1. cyclo[CH(SiI3)CHCHCHCH] adsorbate on Si-terminated ZrSi2(021), Miller indices for c < a < b: r2SCAN+rVV10//rev-vdW-DF2 (remark: the same calculation in rev-vdW-DF2 missed its lab check) Ead (negative = bound) -1.87 eV, energy of formation from HI(g), SiH4(g), CH4(g) and H2(g) 2.62 eV
2. surface-hydroxylated (0001) α-Al2O3 (areal density of bridging OH = 15.3 nm⁻²), N atom (bonded to C and Ta; accepting an H bond from O) of intact adsorbed Ta(NtBu)(NMe2)3, adsorbed at a surface density of 0.73 × 10¹⁴ per cm²: r2SCAN+rVV10 internuclear distance of the nitrogen-carbon bond 1.45 Å, internuclear distance of the nitrogen-tantalum bond 1.80 Å, hydrogen-bond distance to the H of the donor O–H group 2.22 Å, vertical position with respect to the top non-H surface atom prior to adsorption 2.8 Å
3. Ca-doped Σ3 (112)[1-10] symmetric tilt grain boundary in bcc Mo, 1 solute atom per 0.73 nm²: r²SCAN (remark: not checked against measurements) surface segregation energy from a substitutional site in bulk Mo, solute left at its as-cleaved site (negative if bound) -3.73 eV
4. fragmentation of adsorbed Ni(CO)2 into Ni(CO) and CO adspecies on Al-terminated NiAl(100): optB88-vdW//rev-vdW-DF2 (remark: the same calculation in rev-vdW-DF2 missed its lab check) forward barrier Ea,fwd, referenced to the adsorbed reactant 0.66 eV
5. unsupported (111) nanosheet comprising 5 cationic layers of orthorhombic Pbcn-Hf0.5Zr0.5O2, 2 H2O adsorbed on each side of the slab per 48 Å² cell, Hf and Zr on alternating planes, indexed to a 4.9 × 5.7 × 5.2 Å bulk cell: PBEsol on r2SCAN+rVV10 geometries (remark: the same calculation in r2SCAN+rVV10 missed its lab check; it may have no barrier to the lower form; only metastable) E_surf (mean of both faces, relative to the crystal and free H2O at 0 K) 0.15 J/m²
6. polar orthorhombic (Pca21) Hf0.5Zr0.5O2 with Zn on 3.12% of the cation sites and compensating vacancies on 1.56% of the O sites, biaxially strained (+2%) (111) film, single Zr16Hf15ZnO63 SQS, coherent polarization reversal by exchange of the polar and nonpolar spacer layers: LDA (remark: not checked against measurements) relative energy of the reversed state (initial state = 0, dopants not redistributed) 12.7 meV per formula unit, spontaneous polarisation along c, taken as half the switched charge 48.0 μC/cm2
7. amorphous InGaZnO4 with 6.9 OH per nm², band of the Hf-O stretch of OH bonded to Hf and In (mixed with the In-O stretch of OH bonded to Hf and In; one mode per cell) at the reacting site after the step O-HfCl3* + H2O → O-HfCl2(OH)* + HCl (earlier: HfCl4 binds at O-H and loses Cl as HCl), 1.2 nm² cell: r2SCAN+rVV10 (remark: not checked against measurements; one small patch, and a learned potential made the glass; other bonds also changed, which the equation doesn't show; the product may have lower forms; less sure, as it couples to atoms that were held) out-of-plane IR intensity per cell 22 km/mol
8. gas-phase reaction Hf(MeCp)2(CH3)2 + cyclo[CH2SiH2CH2SiH2] → Hf(CH2SiH2CH2SiH2(cyclo[CHCHCHCHC(CH3)]))(MeCp)(CH3)2, second reactant: a molecular model of a carbosilane ring of two Si; surface modeled: a low-k organosilicate: transition-state theory with Eckart tunneling on ωB97M-V//ωB97X-D3(BJ) (remark: not checked against measurements; another of the model's groups binds in the highest saddle, which may lie too low; part of the path wasn't followed, so the barrier may be higher) log10 of the high-pressure-limit rate constant (cm³ molecule⁻¹ s⁻¹) at 100 °C -46.7, log10 of the high-pressure-limit rate constant (cm³ molecule⁻¹ s⁻¹) at 200 °C -40.3, log10 of the high-pressure-limit rate constant (cm³ molecule⁻¹ s⁻¹) at 300 °C -36.0, log10 of the high-pressure-limit rate constant (cm³ molecule⁻¹ s⁻¹) at 400 °C -33.0